Computed values

At the r2SCAN+rVV10 level, monoclinic HfO2 (space group P21/c) in which lanthanum substitutes for 6.25% of the cations, filling one by one consecutive cation layers normal to b of the polar phase, and 1.56% of the oxygen sites are left empty to compensate (stress-free, Hf30La2O63 cell) shows a mean strain-clamped static permittivity, electronic plus ionic of 18.2, a minimum principal value of the static relative permittivity tensor at fixed strain of 15.3, an ε_2^S (static, ε_1^S ≤ ε_2^S ≤ ε_3^S, principal values) of 19.1 and a largest eigenvalue of the static dielectric tensor at fixed strain of 20.2.
At the HSE06-D3(BJ)//r2SCAN+rVV10 with a ωB97M-V cluster correction level, the etch step (*Si)2(*SiCl)Si• + PF5(g) → (*Si)2(*SiCl)SiF + PF4(g) (the dangling bond taking F from PF5) on Cl-terminated Si(100)-(2×1) (one Cl per dimer atom) (1.18 nm² cell) (remark: not checked against measurements) shows an adsorption energy E_ads before reaction (negative = exothermic) of -0.23 eV, an overall reaction energy (isolated reactants to isolated products) of -0.15 eV, an energy change on forming the adsorbed products from the separated reactants of -0.41 eV and an E_des of the gaseous product of 0.26 eV.
At the optB86b-vdW level, SnSSe (S/Sn/Se, bottom to top) atop monolayer HfSe2, AbC CaB stacking (sites lettered from the bottom, anions in capitals, strained to a common lattice) (remark: not checked against measurements; sensitive to the choice of valence shells) shows a relative stacking energy (AbC AbC taken as zero) of 92.49 meV per unit cell and a d_int (distance between the layers' facing atomic planes) of 3.640 Å.
At the HSE06 hybrid DFT level, the complex formed by hafnium incorporated on the yttrium sublattice and calcium incorporated on the yttrium sublattice in bixbyite yttrium oxide (charge +1, spin 1/2, on the Y site with 6 O at a mean 2.28 Å and the Y site with 6 O at a mean 2.28 Å, about C1 symmetry, nucleus: Hf with 6 O at 2.06 to 2.21 Å, part of the defect, 5.6 Å from the atom with the most spin) (remark: the isotropic part lacks core polarization) shows a smallest-magnitude principal value of the ¹⁷⁷Hf hyperfine tensor of -0.06 MHz, a principal component of A(¹⁷⁷Hf) with the second-largest magnitude of -0.10 MHz and a largest-magnitude principal value of the ¹⁷⁷Hf hyperfine tensor of -0.10 MHz.
According to r2SCAN meta-GGA, an O atom (bonded to 1 Ga and 3 Zn; 3.79 Å from the defect) at an O vacancy holding one H (charge +1; as H on metal; the missing O was bonded to 1 Ga and 2 Zn; nearest metals Ga at 1.7 Å, Zn at 1.9 Å, Zn at 3.3 Å, Zn at 3.3 Å and Ga at 3.3 Å) in Ga-Zn-O in the amorphous phase (Ga:Zn at. ratio 1:2) (remark: such values missed their lab check; a learned potential made the glass) has a ¹⁷O QCC (C_Q) of -2.31 MHz and an EFG asymmetry parameter η of 0.35.
At the r2SCAN+rVV10 level, the reaction O-H* + SnMe(NMe2)3 → O-SnMe(NMe2)2* + HNMe2 (first ligand exchange) on hydroxylated cubic bixbyite In2O3(111) with 3.4 bridging OH groups per nm² (1.78 nm² cell) (remark: this method missed its lab check on barriers; a barrierless path may exist; the saddle may be that of another motion) shows a ΔE‡ (from an intermediate) of 0.12 eV, an apparent barrier referenced to separated reactants of -1.66 eV and a reverse activation barrier measured from the adsorbed final state of 0.47 eV.
At the RPBE level, a threefold-coordinated Si with two O and one Si neighbours and an unpaired dangling bond, near the SiO2/Si(001) interface (model 2) (0.9 Å into the amorphous SiO2 from interface 1, total charge 0, reaction: Si-H + H2S → Si-SH + H2) (remark: one path at one site in one model; not checked against measurements) shows an E_a,fwd of 1.56 eV, a reverse barrier of 1.15 eV and a reaction energy of 0.41 eV.
At the r2SCAN meta-GGA level, the complex formed by the indium vacancy and nitrogen incorporated on the oxygen sublattice in IGZO (P2/m, #10) (Ga and Zn ordered in rows, charge +1, C1 symmetry, atom: the defect's N, with 2 O as neighbours) (remark: the defect has a further local mode, which wasn't calculated) shows a largest principal self-force constant with all other atoms frozen of 35.1 eV/Å², a middle eigenvalue of the on-site force-constant matrix with all other atoms held fixed of 21.5 eV/Å² and a self-force constant along the softest principal axis with the rest of the lattice frozen of 3.19 eV/Å².
At the r2SCAN with semicore states level, an O atom (bonded to 4 Ga at 1.85 to 2.25 Å) in In-Ga-O in the amorphous phase (In:Ga at. ratio 1:1) (defect-free, quenched sample 5) (remark: such values missed their lab check; a learned potential made the glass) shows a ¹⁷O QCC (C_Q) of 3.73 MHz.
At the RPBE + transition-state theory with a kT/h prefactor level, threefold-coordinated Si atom bonded to two Si and one O, close to the HfSiO4/Si(001) interface (0.6 Å into the Si from interface 2, the lower (001) face of Si against HfSiO4, total charge 0, reaction: Si-H → bare Si + H on a nearby anion) (remark: one path at one site in one model; the same calculation in HSE06 missed its lab check) shows a log10 of the ZPE-corrected forward rate constant in s⁻¹ at 125 °C of -16.4, a log10 of the ZPE-corrected forward rate constant in s⁻¹ at 400 °C of -4.2, a log10 of the backward rate constant in s⁻¹, including ZPE correction, at 125 °C of 7.3 and a log10 of the backward rate constant in s⁻¹, including ZPE correction, at 400 °C of 9.8.
At the r2SCAN+rVV10 level, a surface Ga atom (bonded to 5 O; 1.8 Å below the adsorbate-free surface's top heavy atom) beside reacted SiH2Cl2 (split into SiH2 (on O) and 2 × Cl (on Ga)) on pristine β-Ga2O3(010) (coverage 0.73 per nm²) (remark: the surface is metastable, as it has a lower form; other products may be lower) shows a min. Ga-O bond distance of 1.84 Å and a Ga-O bond length (max) of 2.04 Å.
According to RPBE//rev-vdW-DF2, the reaction Rh(acac)(cod)* → Rh(cod)* + acac* on Rh(111) precovered with 15.9 Zn per nm² (1.57 nm² cell, acac: acetylacetonate, cod: 1,5-cyclooctadiene) (remark: the reactant is unbound in this method, so this means little) has a forward barrier E_a,fwd, referenced to the adsorbed reactant of 1.10 eV.
According to r2SCAN meta-GGA, the complex formed by the gallium vacancy and iron incorporated on the gallium sublattice in gallium nitride (in its lowest form at each charge) (remark: the spin is unsure; not checked against measurements) has a lowest principal value of the defect elastic dipole, q = +1, Fermi energy at the valence-band maximum (expansion positive) of 1.5 eV, a middle eigenvalue of the elastic dipole tensor, charge state +1, E_F at the valence band maximum (positive for lattice expansion) of 7.0 eV and a largest principal value of the elastic dipole tensor in charge state +1 with the Fermi level at the VBM (positive for lattice expansion) of 7.1 eV.
At the PBEsol ΔSCF on r2SCAN+rVV10 geometries level, a Si atom (in HISi; bonded to H and I, and to 2 O of the surface) of reacted SiH2I2 (split into H3IO2Si (with H2O2 from the slab, with no bond to the surface), H (on Ge) and I (on Ge)) on Ge(100)-2×1 surface saturated with H–Ge–Ge–OH dimers, all oriented the same way within a row (coverage 0.78 per nm²) (remark: its lab check passed, but had no case like this; other products may be lower) shows an E_B(Si 2p3/2) (adsorbate-free surface E_vac = 0, calibrated to one experimental line) of 106.66 eV.
According to DFT (PBEsol), the band of the Al-O stretch of OH bonded to Al (one mode per cell) at the reacting site after the step Al-O-H* + HfCl4 → Al-O-HfCl3* + HCl (earlier: AlMe3 monomer binds at O-H and loses Me as CH4, then H2O replaces the grafted group's Me with OH, releasing CH4 (twice)) on hydroxylated (101) face of α-cristobalite SiO2 with 4.9 OH nm⁻² present as single silanols (1.6 nm² cell) (remark: such values missed their lab check in r2SCAN+rVV10; the product may have lower forms; less sure, as it couples to atoms that were held) has a harmonic frequency of 798 cm⁻¹.
According to HSE06-D3(BJ)//r2SCAN+rVV10, the reaction Al* + 3 F* + 2 Hdmae(g) → Al vacancy + AlF(dmae)2(g) + 2 HF(g) (dmae = 2-dimethylaminoethoxide) at a top Al atom (originally bonded to 5 F) on five-coordinate site of α-AlF3(01-12) (1.92 nm² cell) (remark: r2SCAN+rVV10 missed its lab check on which materials etch) has a net reaction energy per atom removed of 4.24 eV.
At the r2SCAN-D4/SMD//B3LYP-D4 level, the aqueous reaction NH2OH + SiH2(OH)(AsH2) → SiH2(OH)(ONH2) + AsH3 (undissociated molecules at 1 mol/L in pure water, no explicit solvent) (remark: checked against only a few measurements) shows a Gibbs free energy of reaction at 25 °C of -67.8 kJ/mol.
According to HSE06 ΔSCF on r2SCAN geometries, an O atom (of a hydroxyl; neighbours Ga at 1.90 Å (which has 3 O), Ga at 1.97 Å (5 O); H at 0.968 Å; 0.97 Å from the defect) at interstitial H (charge -1; as a hydroxyl; nearest metals Ga at 2.4 Å, Ga at 2.5 Å, Zn at 2.8 Å, Ga at 2.9 Å and Ga at 3.0 Å) in Ga-Zn-O in the amorphous phase (Ga:Zn at. ratio 5:1) (remark: a learned potential made the glass; metals trap two of the electrons; includes a lasting rearrangement of the glass; without the cell's charged background, about 0.2 eV higher per unit of positive charge) has an O 1s XPS binding energy shift vs. the mean over O atoms in the defect-free film of 0.89 eV.
At the HSE06 hybrid DFT level, a Si dangling bond (backed by three C) with Sb in place of the Si near the interface of nitrided SiO2 on the polar faces of 4H-SiC (0.7 Å into the 4H-SiC from interface 1, the Si face, (0001), of 4H-SiC against nitrided SiO2) (remark: one site in one model) shows an integrated spin density in charge state +2 of 0.00 μB, a shortest bond length of the Sb atom, to C, charge state +2 of 2.052 Å and an atomic charge of Sb in the intrinsic atomic orbital basis, charge state +2 of 1.38 e.
At the r2SCAN meta-GGA level, phosphorus in an interstitial position in tantalum nitride (P-62m, #189) (most stable site, P takes a site of N and pushes that atom out, P next to 5 N and 5 Ta, host N displaced off the lattice sites) shows a net Bader charge of phosphorus of -1.07 e and a phosphorus atomic volume V from Bader partitioning of 14.4 Å3.
At the PBE0-D3(BJ)//ωB97X-D3(BJ) level, the gas-phase ligand exchange MoO2(acac)2 + AlCl3 → MoO2(acac)Cl + Al(acac)Cl2 (acac: acetylacetonate) (remark: not checked against measurements) shows a H(products) − H(reactants) at 298 K of -128.0 kJ/mol.
At the DFT-LDA level, rutile TiO2 with 1 Sb for Ti and 1 N for O in 16 formula units (lowest arrangement found, stress-free, space group Fmm2, the ideal rutile cell's axes a ≤ b, single domain at 0 K and fixed strain) (remark: the same calculation in r2SCAN+rVV10 missed its lab check; functionals disagree on whether it's polar; the cell is polar, so this may be a frozen ferroelectric's response; undoped rutile TiO2 comes out much too soft) shows a static relative permittivity ε_r (lowest principal value) of 145, an intermediate principal component of the diagonalized static dielectric tensor of 166 and a static dielectric constant κ along the highest-permittivity principal axis of 435.
According to r2SCAN meta-GGA, Ir on Si's site in NiSi2 (Fm-3m) has a net Bader charge of iridium of -1.07 e, an Ir site moment, m(Ir) of 0 μB, a relaxation volume of -2.8 Å3, a shortest Ir-Si interatomic distance of 2.52 Å and a shortest Ir-Ni interatomic distance of 2.59 Å.
At the vdW-DF2 level, B2H6 on the bare copper (100) surface (coverage 0.99 per nm², intact) (remark: the same calculation in r2SCAN+rVV10 missed its lab check) shows an adsorption energy E_ads (negative = exothermic) of -0.21 eV.
According to LAK on r2SCAN geometries, an In atom (bonded to 5 O; 3.46 Å from the defect) at interstitial H (charge -1; as H on metal; nearest metals In at 1.8 Å, In at 1.9 Å, In at 3.1 Å, In at 3.3 Å and Ga at 3.4 Å) in In-Ga-Zn oxide (amorphous, 3:1:1 metal atomic ratio) (remark: such values missed their lab check, which had only other elements; a learned potential made the glass; usually not the lowest form at this charge) has a ¹¹⁵In NQCC (C_Q) of 113 MHz.
At the r2SCAN+rVV10 level, Hf0.5Zr0.5O2 (polar orthorhombic Pca2₁) doped with Sr on 3.12% of the cation sublattice and charge-balanced by vacancies on 1.56% of O sites ((001) film at +2% biaxial strain, one quasi-random Zr16Hf15SrO63 cell) shows a d_mean(Sr), bond length of 2.461 Å.
According to r2SCAN+rVV10, a gain peak (mostly the O-H stretch of weakly hydrogen-bonded OH bonded to two Hf; the higher in wavenumber of 2 such) in the infrared difference spectrum (after less before, reacting groups only, field normal to the surface, 20 cm-1 line width) of the step O-H* + HfCl4 → O-HfCl3* + HCl on amorphous HfO2 slab bearing 6.7 OH per square nanometer of surface (1.2 nm² cell) (remark: not checked against measurements; one small patch, and a learned potential made the glass; the product may have lower forms) has a ΔI_IR gained per cell (equal-height single line) of 57 km/mol.
According to r2SCAN meta-GGA, the complex formed by phosphorus incorporated on the silicon sublattice and phosphorus incorporated on the silicon sublattice in hafnium silicate (I41/amd, #141) (charge 0, C1 symmetry) (remark: the structure may be metastable in r2SCAN) has a ⟨d(P–O)⟩ (4 neighbors, defect P with the smaller minimum P–O distance) of 1.539 Å, an average distance to 3 neighbouring O atoms from the defect P whose closest O is further away of 1.582 Å and a net integrated spin magnetization of 0 μB.
At the r2SCAN on r2SCAN+rVV10 geometries level, the adsorbed product of the step (O)2Sn(NMe2)2* + H2O → (O)2Sn(NMe2)(OH)* + HNMe2 (earlier: Sn(NMe2)4 binds at O-H and loses NMe2 as HNMe2, then the grafted group loses NMe2 as HNMe2 to another O-H) on rutile SnO2(110) bearing terminal and bridging OH at 4.7 and 4.7 nm⁻² respectively (coverage 0.78 per nm²) (remark: one NMe2 had taken a further hydrogen beforehand, which the equation doesn't show; the product may have lower forms) shows an E_vac(with adsorbate) − E_vac(without adsorbate) of -0.56 eV.
According to LAK on r2SCAN geometries, a Ga atom (bonded to 4 O at 1.78 to 1.91 Å) in amorphous In-Ga oxide (In:Ga = 1:5) (defect-free, quenched sample 3) (remark: such values missed their lab check; a learned potential made the glass) has a ⁷¹Ga quadrupolar coupling constant C_Q of 20.9 MHz.
At the CCSD(T)//ωB97X-D3(BJ) level, the gas-phase addition of BCl3 to VOCl3 to form V(BCl2O)Cl4 (remark: not checked against measurements) shows a H(products) − H(reactants) at 298 K of 53.4 kJ/mol.
According to HSE06 on r2SCAN geometries, an O atom (bonded to 1 In and 3 Zn; 2.64 Å from the defect) at an O vacancy with one H 2.9 Å away (charge -1; as H on metal; the missing O was bonded to 1 In and 3 Zn; the metals nearest to the vacant site are Zn at 1.5 Å, Zn at 1.6 Å, Zn at 1.9 Å, In at 2.7 Å and In at 2.9 Å) in In-Zn-O in the amorphous phase (In:Zn at. ratio 1:2) (remark: such values missed their lab check; a learned potential made the glass; metals trap two of the electrons, and in HSE06 such forms are almost never as stable as charge +1) has a ¹⁷O QCC (C_Q) of 3.38 MHz.